- sodium hydroxide (NaOH) [Ama2]: r²SCAN+D3 calculated density 2.41 g/cm³, energy relative to competing phases 21 meV/atom [experiment: NaOH (Cmcm): density 2.03 g/cm³]
- Sc2Ni2GeTe [P-4m2]: r²SCAN calculated density 6.40 g/cm³, energy relative to competing phases 44 meV/atom, cohesive energy 4.79 eV per atom
- Cs3ScF6 [P21/c]: r²SCAN calculated density 4.19 g/cm³, energy relative to competing phases -15 meV/atom, cohesive energy 4.68 eV per atom
- Li3Mn2Sn2 [P4mm]: r²SCAN calculated density 4.44 g/cm³, cohesive energy 2.77 eV per atom, DOS at EF 0.19 per eV per atom